trigonal Mo2 S6 Sn1 [P-3m1, trigonal] by r²SCAN+rVV10 => N(E) within ~0.2 eV of E_F 0.268 states/eV per atom
orthorhombic As4 Mo2 Ta1 W1 [Pmm2, orthorhombic] by AM05 => N(E) within ~0.2 eV of E_F 0.523 states/eV per atom
orthorhombic Hf5 Mo1 [Cmmm, orthorhombic], at the lattice parameters of Ta5Mo by r2SCAN => N(E) within ~0.2 eV of E_F 1.062 states/eV per atom
TiV2Mo [F-43m] by rSCAN => N(E) within ~0.2 eV of E_F 1.730 states/eV per atom, avg. Fermi velocity v_F 3.652 10⁵ m/s
TaAg2In [P4mm] by SCAN => N(E) within ~0.2 eV of E_F 0.378 states/eV per atom, avg. Fermi velocity v_F 5.643 10⁵ m/s
Pt2Cu3Al3 [P-62m] by optB88-vdW => N(E) within ~0.2 eV of E_F 0.276 states/eV per atom
cubic Ga1 Rh3 [Pm-3m, cubic] by LDA => N(E) within ~0.2 eV of E_F 1.068 states/eV per atom, avg. Fermi velocity v_F 2.964 10⁵ m/s, modulus of rigidity (Hill average) 65.87 GPa, Young's modulus E in the Hill approximation 182.3 GPa, elastic tensor component C11 297.2 GPa, elastic tensor component C12 243.2 GPa
rhombohedral Ga1 La1 Pd1 Sn1 [R3m, rhombohedral], at the lattice parameters of LaPdGaAl by r2SCAN => N(E) within ~0.2 eV of E_F 0.461 states/eV per atom, avg. Fermi velocity v_F 5.598 10⁵ m/s, Drude plasma energy ħω_p averaged over directions 4.430 eV, Drude plasma frequency for light polarized in the basal plane 4.802 eV, ħω_p,c 3.573 eV, orientation-averaged ρλ product 15.35 10⁻¹⁶ Ω m²
tetragonal Hf1 Mo2 Pt2 Ti3 [I4mm, tetragonal], under biaxial strain of +2.4% in the (110) plane by rev-vdW-DF2 => N(E) within ~0.2 eV of E_F 0.644 states/eV per atom, strain energy 14.21 meV per atom, mean in-plane stress (negative in compression) 5.985 GPa
Pb2SiGe2 [Cm], on the lattice of Sn2SiGe2 by HSE06 => N(E) within ~0.2 eV of E_F 0.098 states/eV per atom
trigonal B1 Pd1 Ti1 [P-3m1, trigonal] by r²SCAN+rVV10 => N(E) within ~0.2 eV of E_F 0.365 states/eV per atom
AuB [I4/mmm], on the lattice of PtB by TPSS => N(E) within ~0.2 eV of E_F 0.435 states/eV per atom, avg. Fermi velocity v_F 6.744 10⁵ m/s
tetragonal Pd1 V1 [P4/mmm, tetragonal] by HSE06 => N(E) within ~0.2 eV of E_F 0.663 states/eV per atom, avg. Fermi velocity v_F 5.266 10⁵ m/s
tetragonal B1 La1 Ru2 Si2 [P4/mmm, tetragonal], at the lattice parameters of LaRu2Al2B by BEEF-vdW => N(E) within ~0.2 eV of E_F 0.502 states/eV per atom
tetragonal Al2 Zn1 Zr2 [I4/mmm, tetragonal] by LDA => N(E) within ~0.2 eV of E_F 0.788 states/eV per atom
hexagonal ordered Ba0.5Sr0.5As [P-6m2, hexagonal], at the lattice parameters of BaCaAs2 by PBEsol => N(E) within ~0.2 eV of E_F 0.111 states/eV per atom
rhombohedral Al3 La2 Pt1 [R-3m, rhombohedral] by HSE06 => N(E) within ~0.2 eV of E_F 0.432 states/eV per atom
orthorhombic Al1 Ga1 Sc1 Zn2 [Imm2, orthorhombic], at the lattice parameters of LaZn2GaAl by HSE06 => N(E) within ~0.2 eV of E_F 0.238 states/eV per atom
hexagonal Ag1 Al2 B6 [P6/mmm, hexagonal] by optB86b-vdW => N(E) within ~0.2 eV of E_F 0.186 states/eV per atom
LaScSe2 [R3m], on the lattice of YScSe2 by r²SCAN+SOC => N(E) within ~0.2 eV of E_F 0.337 states/eV per atom, avg. Fermi velocity v_F 3.502 10⁵ m/s
Sn4CdSe5 [I4], on the lattice of Sn4GeSe5 by PBEsol => N(E) within ~0.2 eV of E_F 0.073 states/eV per atom
AlB2-type ScB2, under biaxial strain of +1.6% in the (0001) plane by r2SCAN => N(E) within ~0.2 eV of E_F 0.276 states/eV per atom, avg. Fermi velocity v_F 6.268 10⁵ m/s, strain energy 7.757 meV per atom, mean in-plane stress (negative in compression) 8.265 GPa
orthorhombic Al1 As3 Ga1 In2 N1 [Pmm2, orthorhombic] by PBEsol => N(E) within ~0.2 eV of E_F 0.058 states/eV per atom
trigonal Au1 In2 Pd1 [P-3m1, trigonal], under biaxial strain of +3% in the (0001) plane by r2SCAN => N(E) within ~0.2 eV of E_F 0.397 states/eV per atom, avg. Fermi velocity v_F 9.779 10⁵ m/s, strain energy 16.07 meV per atom, mean in-plane stress (negative in compression) 3.957 GPa
trigonal O1 Y6 [P-31m, trigonal], at the lattice parameters of Sc6O by MVS => N(E) within ~0.2 eV of E_F 1.098 states/eV per atom
tetragonal ordered Zr0.25Ti0.75Cu [P4mm, tetragonal], at the lattice parameters of ZrTi3Au4 by HSE06 => N(E) within ~0.2 eV of E_F 0.531 states/eV per atom
trigonal C5 Nb2 Si2 Ti1 [P3m1, trigonal] by r²SCAN+D3(BJ)-ATM => N(E) within ~0.2 eV of E_F 0.357 states/eV per atom
orthorhombic B2 Fe2 In1 [Cmmm, orthorhombic], at the lattice parameters of Fe2AlB2 by r²SCAN+rVV10 => N(E) within ~0.2 eV of E_F 0.198 states/eV per atom, spin polarization near E_F 18.45 %, maximum site-projected spin moment 1.522 μB
C49 ZrSi2, under biaxial strain of -2% in the (001) plane by HSE06 => N(E) within ~0.2 eV of E_F 0.175 states/eV per atom, strain energy 11.26 meV per atom, mean in-plane stress (negative in compression) -5.666 GPa
AuCu3Li4 [P4/mmm] by WC => N(E) within ~0.2 eV of E_F 0.285 states/eV per atom
tetragonal Al3 Co1 Ir2 [P4/mmm, tetragonal] by PBEsol => N(E) within ~0.2 eV of E_F 0.257 states/eV per atom, spin polarization near E_F 6.88 %, modulus of rigidity (Hill average) 130.3 GPa, Young's modulus E in the Hill approximation 328.3 GPa, elastic tensor component C11 380.3 GPa, elastic tensor component C12 148.6 GPa
HfRuCuSi2 [I-4m2] by r²SCAN+rVV10 => N(E) within ~0.2 eV of E_F 0.626 states/eV per atom